DFT results

| Compound | Symmetry | System | Functional | Remark | Result |
|---|---|---|---|---|---|
| ZnCsBr3 | C2/m, #12 | (001) face, t_film = 11.6 Å | HSE | - | average nearest-neighbor distance 2.661 Å; separation of the film's two opposite outermost atomic planes 8.779 Å; shortest interatomic contact 2.362 Å |
| IrFeYSi2 | I-4m2, #119 | (100) face, t_film = 8.0 Å | r²SCAN | - | average nearest-neighbor distance 2.436 Å; separation of the film's two opposite outermost atomic planes 6.457 Å; shortest interatomic contact 2.260 Å |
| ordered In0.75Al0.25As | P3m1, #156 | (11-20) face, t_film = 4.2 Å | HSE | - | average nearest-neighbor distance 2.518 Å; separation of the film's two opposite outermost atomic planes 2.742 Å; shortest interatomic contact 2.404 Å |
| Ni6Sc2B | Fm-3m, #225 | (111) face, t_film = 13.0 Å | r²SCAN | - | average nearest-neighbor distance 2.102 Å; separation of the film's two opposite outermost atomic planes 11.10 Å; shortest interatomic contact 1.931 Å |
| Cr5Al | P4/mmm | (101) surface, 8.2 Å film | r²SCAN | doubtful | average nearest-neighbor distance 2.565 Å; separation of the film's two opposite outermost atomic planes 7.798 Å; shortest interatomic contact 2.512 Å |
| HfZrBiSb | P-3m1 | (11-20) surface, 6.2 Å film | r²SCAN | - | average nearest-neighbor distance 2.787 Å; separation of the film's two opposite outermost atomic planes 4.582 Å; shortest interatomic contact 2.710 Å |
| Ni3GeSe4 | I-42m | (100) surface, 10.7 Å film | r²SCAN | - | average nearest-neighbor distance 2.298 Å; separation of the film's two opposite outermost atomic planes 10.37 Å; shortest interatomic contact 2.256 Å |
| CuLaCaTe3 | P2_1/m, #11 | (010) face, t_film = 6.4 Å | HSE | - | average nearest-neighbor distance 2.817 Å; separation of the film's two opposite outermost atomic planes 5.623 Å; shortest interatomic contact 2.545 Å |
| Mg6Si2N | Fm-3m | (111) surface, 14.6 Å film | r²SCAN | - | average nearest-neighbor distance 2.276 Å; separation of the film's two opposite outermost atomic planes 12.32 Å; shortest interatomic contact 2.059 Å |
| SnFe3Hf2 | P6_3/mmc, #194 | (10-10) face, t_film = 13.1 Å | GGA-PBEsol | - | average nearest-neighbor distance 2.521 Å; separation of the film's two opposite outermost atomic planes 11.80 Å; shortest interatomic contact 2.108 Å |
| Rh5Y4Ca | P4/mmm, #123 | (101) face, t_film = 10.0 Å | r²SCAN | - | average nearest-neighbor distance 2.751 Å; separation of the film's two opposite outermost atomic planes 9.055 Å; shortest interatomic contact 2.625 Å |
| Rh4Ir | - | (110)-cut slab, ~8 Å thick ({210} of the parent cubic lattice), outermost Rh replaced by Co | GGA-PBEsol | - | average nearest-neighbor distance 2.510 Å; thickness d from the bottommost to the topmost atom 7.049 Å; minimum distance d_min from a substitution site to any atom in the rest of the slab 2.447 Å |
| GaCoRuGe | F-43m, #216 | (110) face, t_film = 4.2 Å | r²SCAN | - | average nearest-neighbor distance 2.500 Å; separation of the film's two opposite outermost atomic planes 2.450 Å; shortest interatomic contact 2.474 Å |
| CrNbSi | P-62m, #189 | (10-10) face, t_film = 5.7 Å | GGA-PBEsol | - | average nearest-neighbor distance 2.462 Å; separation of the film's two opposite outermost atomic planes 4.247 Å; shortest interatomic contact 2.335 Å |
| VZrSb | - | (100)-cut slab, thickness ≈ 8 Å, indices referred to the ordered cell, As substituted for the outermost Sb | GGA-PBEsol | - | average nearest-neighbor distance 2.663 Å; thickness d from the bottommost to the topmost atom 6.039 Å; minimum distance d_min from a substitution site to any atom in the rest of the slab 2.629 Å |
| Al4ZnAs4Se | R3m, #160 | (11-20) face, t_film = 8.0 Å | HSE | - | average nearest-neighbor distance 2.414 Å; separation of the film's two opposite outermost atomic planes 6.533 Å; shortest interatomic contact 2.354 Å |